compound & space group & system & theory & electron affinity [eV] \\
\hline
CdZn2SSe2(100) slab & I-4m2, tetragonal & 8.0 Å thick film & r²SCAN & 3.8 \\